Calculated properties

| crystal | space group | case | functional | remark | result |
|---|---|---|---|---|---|
| wurtzite GaN | P63mc | Fe on Ga's site next to interstitial Li, charge +1, spin 5/2, about Cs symmetry, nucleus: Fe with 4 N at 1.96 to 1.99 Å, part of the defect and with the most spin | r²SCAN on HSE06 geometries | - | integrated spin magnetization in the atom's Voronoi volume 3.999 electrons |
| 4H-SiC | - | Mg_Si–Sc_Si, 4H polytype, charge -1, spin 1, on the hexagonal site of Si and the quasi-cubic site of Si, about C1 symmetry, nucleus: Sc with 4 C at 2.10 to 2.18 Å, part of the defect, 2.1 Å from the atom with the most spin | DD-PBE0 on HSE06 geometries | the ground state is unsure | integrated spin magnetization in the atom's Voronoi volume 0.082 electrons |
| baddeleyite-type HfO₂ | - | Nb_Hf–Fᵢ, charge -2, spin 1, about C1 symmetry, nucleus: Hf with 7 O at 2.03 to 2.35 Å and 1 F at 2.27 Å, 3.38 Å from the atom with the most spin | PBEsol on HSE06 geometries | - | integrated spin magnetization in the atom's Voronoi volume 0.011 electrons |
| HfZrO4 | Pc | C on O's site next to Ta on Hf's site, polar orthorhombic phase, Hf and Zr in alternate (001) planes, charge 0, spin 1/2, on the O site with 2 Hf and 1 Zr at a mean 2.11 Å, about C1 symmetry, nucleus: Zr with 6 O at 2.04 to 2.30 Å and 1 C at 2.26 Å, 2.26 Å from the atom with the most spin | r²SCAN on HSE06 geometries | this charge is never the stable one | integrated spin magnetization in the atom's Voronoi volume 0.005 electrons |
| Si | - | Pt_Si–Sn_Si, charge -1, spin 1/2, about C1 symmetry, nucleus: Sn with 3 Si at 2.55 to 2.56 Å and 1 Pt at 2.56 Å, part of the defect, 2.56 Å from the atom with the most spin | PBEsol on HSE06 geometries | not a gapped ground state in this method; sensitive to the k-mesh | integrated spin magnetization in the atom's Voronoi volume 0.007 electrons |
| AlN | - | Si_Al–V_N, charge -3, spin 1/2, about Cs symmetry, nucleus: Si with 3 Al at 2.32 to 2.35 Å and 2 N at 2.65 to 2.66 Å, part of the defect and with the most spin | HSE06 | - | integrated spin magnetization in the atom's Voronoi volume 0.399 electrons; local s-channel spin population (PAW-sphere projection) 0.100 electrons; spin-up minus spin-down p occupation in the atom's PAW sphere 0.113 electrons; Nd↑ − Nd↓ in the atom's PAW sphere 0.003 electrons |
| alpha-quartz SiO2 | P3221 | Ga on Si's site next to P on Si's site, charge +1, spin 1/2, about C1 symmetry, nucleus: Si with 4 O at 1.59 to 1.69 Å, 1.69 Å from the atom with the most spin | r²SCAN on HSE06 geometries | HSE06, which gave the structure, may spread the hole too far | integrated spin magnetization in the atom's Voronoi volume -0.015 electrons |
| monoclinic ZrO₂ | P2₁/c | F_O–Nb_Zr, charge +1, spin 1/2, on the O site with 3 Zr at a mean 2.09 Å, about C1 symmetry, nucleus: Zr with 7 O at 2.05 to 2.29 Å, 3.37 Å from the atom with the most spin | HSE06 | - | integrated spin magnetization in the atom's Voronoi volume 0.002 electrons; local s-channel spin population (PAW-sphere projection) 0.001 electrons; Nd↑ − Nd↓ in the atom's PAW sphere 0.001 electrons |